DFT results

When a surface Zn atom (bonded to 3 O, and to Cl of the adsorbate; 0.2 Å below the adsorbate-free surface's top heavy atom) beside the adsorbed product of the step Si2Cl6 → SiCl3* + SiCl3* (SiCl3 = trichlorosilyl) on bare w-ZnO(10-10) (θ = 0.75 nm⁻²) is calculated with HSE06 ΔSCF on r2SCAN+rVV10 geometries (remark: its lab check passed, but had no case like this; the product may have lower forms), the XPS chemical shift of Zn 2p3/2 from the substrate component is 0.87 eV.
When a Zn atom (in C2H5Zn; bonded to C, and to 4 Cu of the surface) of the adsorbed product of the step ZnEt2 → ZnEt* + Et* on clean Cu(100) (θ = 0.99 nm⁻²) is calculated with PBEsol ΔSCF on r2SCAN+rVV10 geometries (remark: not checked against measurements; the product may have lower forms), the work-function-corrected Zn 2p3/2 core-level shift relative to Zn bonded to 2 C in gaseous ZnEt2 (adsorbate-free surface Φ added) is -2.53 eV.
We ran r2SCAN ΔSCF on r2SCAN+rVV10 geometries on a Zn atom (in C2H5Zn; bonded to C, and to 2 O of the surface) of the adsorbed product of the step O-H* + ZnEt2 → O-ZnEt* + C2H6 on Al<sub>2</sub>O<sub>3</sub> (amorphous, 7.2 surface OH per nm²) (θ = 0.90 nm⁻²) (remark: not checked against measurements; one small patch, and a learned potential made the glass; the surface is metastable, as it has a lower form; the product may have lower forms) and found that its Zn 2p3/2 core-level shift vs. Zn bonded to 2 C in gas-phase diethylzinc is -0.74 eV, its initial-state part of the Zn 2p3/2 shift (relative to Zn bonded to 2 C in gaseous ZnEt2) is -0.16 eV and its final-state (screening) part of the Zn 2p3/2 shift (relative to Zn bonded to 2 C in gaseous ZnEt2) is -0.58 eV.
We ran r2SCAN ΔSCF on r2SCAN+rVV10 geometries on a surface Zn atom (bonded to 4 O; 2.5 Å below the adsorbate-free surface's top heavy atom) beside the adsorbed product of the step O-HfCl3* + H2O → O-HfCl2(OH)* + HCl (earlier: HfCl4 binds at O-H and loses Cl as HCl) on InGaZnO<sub>4</sub> (amorphous, 6.9 surface OH per nm²) (θ = 0.86 nm⁻²) (remark: its lab check passed, but had no case like this; one small patch, and a learned potential made the glass; the surface is metastable, as it has a lower form; the product may have lower forms) and found that its XPS chemical shift of Zn 2p3/2 from the substrate component is 0.13 eV, its ΔBE_initial(Zn 2p3/2) vs. substrate peak is -0.06 eV and its core-hole screening contribution to the Zn 2p3/2 BE shift relative to the substrate signal is 0.19 eV.